1. YSbS3(010) slab (P21/m), 12.2 Å slab: BLYP calculated bandgap 1.44 eV